Simulation summary

Ca3Mg2Au3 in P-31m by LDA → electronic DOS in a window of about ±0.4 eV centered on the Fermi energy 0.553 states/eV per atom
Ti3Pd5 in #123, In at the Ti position (InTi) (next to 9 Pd and 5 Ti), 16.7% In by HISS → electronic DOS in a window of about ±0.4 eV centered on the Fermi energy 0.419 states/eV per atom
MgHfZn2 in #225, Au at the Zn position (AuZn), 1 in 16 by PBEsol → electronic DOS in a window of about ±0.4 eV centered on the Fermi energy 0.324 states/eV per atom
CaIr2Sn2 in #67 by optB88-vdW → electronic DOS in a window of about ±0.4 eV centered on the Fermi energy 0.480 states/eV per atom
BiInNi2O6 in #146, Mg at the Bi position (MgBi), 1 in 4 by HSE06 → electronic DOS in a window of about ±0.4 eV centered on the Fermi energy 0.101 states/eV per atom, near-E_F spin polarization 74.11 %, total spin magnetic moment of the cell 7 μ_B, largest atomic spin magnetic moment 1.684 μ_B
ScPtGe in #62, neutral Pt self-interstitial (Pt_i), 24-atom cell by r2SCAN+SOC → electronic DOS in a window of about ±0.4 eV centered on the Fermi energy 0.328 states/eV per atom
Ti2FeCoSb2 in R3m, neutral Sb vacancy (next to 1 Co and 3 Fe), 24-atom cell by r2SCAN → electronic DOS in a window of about ±0.4 eV centered on the Fermi energy 0.295 states/eV per atom
Ru5Ir3AgCu in P3m1 by PBEsol → electronic DOS in a window of about ±0.4 eV centered on the Fermi energy 1.013 states/eV per atom, near-E_F spin polarization 0.29 %, largest atomic spin magnetic moment 0.427 μ_B
In6AsSb5 in #99, Sn at the In position (SnIn) (next to 2 In and 8 Sb), 1 in 12 by HSE03 (remark: doubtful) → electronic DOS in a window of about ±0.4 eV centered on the Fermi energy 0.418 states/eV per atom
K3ScTa2O9 in #164, Zr at the Ta position (ZrTa), 1 in 6 by r2SCAN → electronic DOS in a window of about ±0.4 eV centered on the Fermi energy 0.625 states/eV per atom
SrPtSb in #187, neutral Sb vacancy (VSb), 24-atom cell by optPBE-vdW → electronic DOS in a window of about ±0.4 eV centered on the Fermi energy 0.537 states/eV per atom
Ti3Ni2Si3 in #63, neutral Ti vacancy (VTi) (15-fold site), 48-atom cell by r2SCAN → electronic DOS in a window of about ±0.4 eV centered on the Fermi energy 0.618 states/eV per atom